amorphous Si3N4 with 4.3 NH2 and 4.3 NH per 100 Å² of surface, Mo(CO)6 adsorbed on a full inhibitor layer of acetylacetone (enol) (bound by Hacac + NH2* → C5H7O2* + NH3; 3.4 per nm²), less one molecule per cell,, 1.16 nm² supercell by ωB97M-V//r²SCAN+rVV10 (remark: not checked against measurements; one patch of a glass that a learned potential made; the slab has a lower form) => ΔE_ads for the molecularly adsorbed state (negative = stable) -0.72 eV
amorphous Al2O3 with 7.2 OH per nm², WF6 adsorbed on a full inhibitor layer of aniline (bound by aniline + OH* → C6H6N* + H2O; 4.5 per nm²), 1.11 nm² cell by r²SCAN+rVV10 (remark: not checked against measurements; one patch of a glass that a learned potential made; the slab has a lower form) => ΔE_ads for the molecularly adsorbed state (negative = stable) -0.31 eV
a-SiO2 slab with 4.1 surface OH per nm², bis(ethylcyclopentadienyl)ruthenium adsorbed on a full inhibitor layer of hexamethyldisilazane (bound by SiMe3(NHSiMe3) + H* → SiC3H9* + SiC3H11N; 2.8 per nm²), 1.45 nm² supercell by optB88-vdW//r²SCAN+rVV10 (remark: not checked against measurements; one patch of a glass that a learned potential made; the slab has a lower form) => ΔE_ads for the molecularly adsorbed state (negative = stable) -0.81 eV
pristine TiN(100), bis(ethylcyclopentadienyl)ruthenium adsorbed on a full inhibitor layer of benzenethiol (bound by PhSH → C6H5S* + ½ H2; 2.8 per nm²), 1.78 nm² supercell by rev-vdW-DF2//r²SCAN+rVV10 (remark: not checked against measurements) => ΔE_ads for the molecularly adsorbed state (negative = stable) -0.72 eV